beta-Ga2O3 (space group C2/m), lithium on the gallium site (Li_{Ga}), charge +1, spin 3/2, on the Ga site with 4 O at a mean 1.84 Å, about Cs symmetry, nucleus: Ga with 6 O at 1.93 to 2.06 Å, 2.03 Å from the atom with the most spin, mean of 2 alike by PBEsol on HSE06 geometries (remark: the ground state is unsure; the isotropic part lacks core polarization) -> isotropic ⁶⁹Ga hyperfine coupling a -24.6 MHz, axial ⁶⁹Ga hyperfine coupling b (A∥ = a + 2b) -0.24 MHz
wurtzite GaN (space group P6_3mc), iron on the gallium site next to oxygen on the nitrogen site (Fe_{Ga}–O_{N}), charge +1, spin 5/2, about Cs symmetry, nucleus: Ga with 4 N at 1.94 to 1.95 Å, 3.2 Å from the atom with the most spin by r²SCAN on HSE06 geometries (remark: the isotropic part lacks core polarization; in a test radical the isotropic part was over 25% off the all-electron value) -> isotropic ⁶⁹Ga hyperfine coupling a 6.73 MHz, axial ⁶⁹Ga hyperfine coupling b (A∥ = a + 2b) 1.44 MHz
zinc-blende GaP (space group F-43m), Cr on Ga's site, charge 0, spin 3/2, about C3v symmetry, nucleus: Ga with 4 P at 2.35 to 2.36 Å, 3.81 Å from the atom with the most spin, mean of 3 alike by PBEsol on HSE06 geometries (remark: the isotropic part lacks core polarization) -> isotropic ⁶⁹Ga hyperfine coupling a 17.0 MHz, axial ⁶⁹Ga hyperfine coupling b (A∥ = a + 2b) 0.35 MHz
zinc-blende GaAs (space group F-43m), interstitial Fe, charge +1, spin 3/2, about C3v symmetry, nucleus: Ga with 4 As at 2.39 to 2.50 Å and 1 Fe at 2.62 Å, 2.62 Å from the atom with the most spin by PBEsol on HSE06 geometries (remark: the isotropic part lacks core polarization) -> isotropic ⁶⁹Ga hyperfine coupling a -16.0 MHz, axial ⁶⁹Ga hyperfine coupling b (A∥ = a + 2b) -0.67 MHz